Computed values

PBEsol gives a neutral As vacancy (V(As)) (site 1 of 2) in La5YAs6 (C2/m) (supercell size: 36 atoms) an electronic density of states near the Fermi level (within about 0.4 eV) of 0.275 states/eV per atom.
r2SCAN predicts that a neutral N vacancy (V(N)) (site 1 of 2) in Sc2Hf3NbN6 (C2/m) (supercell size: 36 atoms) has an electronic density of states near the Fermi level (within about 0.4 eV) of 0.254 states/eV per atom.
r2SCAN+SOC predicts that a neutral H interstitial in NbV2 (Fd-3m) (24-atom cell) has an electronic density of states near the Fermi level (within about 0.4 eV) of 1.169 states/eV per atom.
PBEsol predicts that a Sb-on-Si substitution (Sb(Si)) (4-fold site) in MgLa2Zn4Si3 (C222) (1 out of 9) (remark: doubtful) has an electronic density of states near the Fermi level (within about 0.4 eV) of 0.373 states/eV per atom.
r2SCAN gives LaTiAlGe2 (I-4m2) an electronic density of states near the Fermi level (within about 0.4 eV) of 0.717 states/eV per atom.
r2SCAN gives a neutral La antisite on the Ti site (La(Ti)) in LaTi2Rh2 (I4/mmm) (supercell size: 25 atoms) an electronic density of states near the Fermi level (within about 0.4 eV) of 0.858 states/eV per atom.
optPBE-vdW gives a Cl-on-F substitution (Cl(F)) in PdNF (P-1) (1 out of 12) an electronic density of states near the Fermi level (within about 0.4 eV) of 0.304 states/eV per atom.
PBEsol gives a Pt-on-Fe substitution (Pt(Fe)) in YFe2SiP (I4mm) (1 out of 10) an electronic density of states near the Fermi level (within about 0.4 eV) of 0.561 states/eV per atom.
MS2 predicts that a Ni-on-Al substitution (Ni(Al)) in MoAl12 (Im-3) (x_Ni = 8.33%) has an electronic density of states near the Fermi level (within about 0.4 eV) of 0.479 states/eV per atom.
PBEsol gives FeCoPt6 (Fm-3m) an electronic density of states near the Fermi level (within about 0.4 eV) of 1.193 states/eV per atom, a spin polarisation in the vicinity of the Fermi level of -40.92 %, a VRH shear modulus G of 99.64 GPa, a Young's modulus E in the Hill approximation of 265.0 GPa, an elastic stiffness c11 of 354.5 GPa and an elastic stiffness c12 of 211.6 GPa.
HSE06 gives an In-on-Al substitution (In(Al)) (site 1 of 3) in MnAl6 (Cmcm) (1 out of 24) an electronic density of states near the Fermi level (within about 0.4 eV) of 0.220 states/eV per atom.
MS-B86bl gives PtPd2Ag6 (C2/m) an electronic density of states near the Fermi level (within about 0.4 eV) of 0.338 states/eV per atom.